First-principles data

According to r2SCAN meta-GGA, Mn5 V4 Zr1 (P4/mmm, No. 123) has an electrons per atom (filled shells, Zr 4d) of 3.3, a band centre from the Fermi level (filled shells, Zr 4d) of -1.80 eV, an electrons per atom (filled shells, V 3d) of 3.9, a band centre from the Fermi level (filled shells, V 3d) of -1.80 eV, an electrons per atom (filled shells, Mn 3d) of 5.7 and a band centre from the Fermi level (filled shells, Mn 3d) of -2.48 eV.
At the r2SCAN meta-GGA level, La1 Rh5 Sb2 (Immm, No. 71) shows an electrons per atom (filled shells, Sb 5s) of 1.5, a band centre from the Fermi level (filled shells, Sb 5s) of -10.52 eV, an electrons per atom (filled shells, Sb 5p) of 3.1 and a band centre from the Fermi level (filled shells, Sb 5p) of -4.38 eV.